formula & system & method & remark & C_Q(⁷¹Ga) [MHz] \\
\hline
a-InGaZnO (In:Ga:Zn = 1:3:2) & Ga atom (bonded to 4 O; 3.26 Å from the defect) at an O vacancy holding one H (charge +1; as H on metal; the missing O was bonded to 2 In and 1 Ga; nearest metals Ga at 1.8 Å, In at 2.1 Å, In at 2.2 Å, Ga at 3.1 Å and Ga at 3.2 Å) & HSE06 on r²SCAN geometries & such values missed their lab check; a learned potential made the glass & 21.6 \\